Simulation summary

r2SCAN predicts that Ag3In4 (P6/mmm) has a small-sphere absorption in water over the 400–700 nm range of 8.3 μm²/μm³ and a small-sphere absorption in water over the 700–1350 nm range of 1.3 μm²/μm³. r2SCAN gives BIrMg (P-6m2) a small-sphere absorption in water over the 400–700 nm range of 33 μm²/μm³ and a small-sphere absorption in water over the 700–1350 nm range of 3.4 μm²/μm³. r2SCAN gives Ca2Cu5Zn12 (R-3m) a small-sphere absorption in water over the 400–700 nm range of 20 μm²/μm³ and a small-sphere absorption in water over the 700–1350 nm range of 2.2 μm²/μm³. r2SCAN predicts that Ag5Sb (C2/m) has a small-sphere absorption in water over the 400–700 nm range of 16 μm²/μm³ and a small-sphere absorption in water over the 700–1350 nm range of 3.8 μm²/μm³. r2SCAN gives AgCu3Ga4La2 (P-4m2) a small-sphere absorption in water over the 400–700 nm range of 24 μm²/μm³ and a small-sphere absorption in water over the 700–1350 nm range of 5.3 μm²/μm³. r2SCAN gives Co4CuS8 (F-43m) a small-sphere absorption in water over the 400–700 nm range of 16 μm²/μm³ and a small-sphere absorption in water over the 700–1350 nm range of 9.4 μm²/μm³. r2SCAN gives Hf3S4 (Cmmm) a small-sphere absorption in water over the 400–700 nm range of 45 μm²/μm³ and a small-sphere absorption in water over the 700–1350 nm range of 4.5 μm²/μm³. r2SCAN gives CoRhSc2 (P4/mmm) a small-sphere absorption in water over the 400–700 nm range of 16 μm²/μm³ and a small-sphere absorption in water over the 700–1350 nm range of 6.2 μm²/μm³. r2SCAN predicts that RhSb2Sc6 (P-62m) has a small-sphere absorption in water over the 400–700 nm range of 15 μm²/μm³ and a small-sphere absorption in water over the 700–1350 nm range of 6.9 μm²/μm³. r2SCAN gives BeSnTh (P6_3/mmc) a small-sphere absorption in water over the 400–700 nm range of 15 μm²/μm³ and a small-sphere absorption in water over the 700–1350 nm range of 4.9 μm²/μm³. r2SCAN predicts that MgAg2Ga (P4/mmm) has a small-sphere absorption in water over the 400–700 nm range of 16 μm²/μm³ and a small-sphere absorption in water over the 700–1350 nm range of 1.8 μm²/μm³. r2SCAN predicts that InPd6Pt5 (Cmmm) has a small-sphere absorption in water over the 400–700 nm range of 15 μm²/μm³ and a small-sphere absorption in water over the 700–1350 nm range of 2.7 μm²/μm³.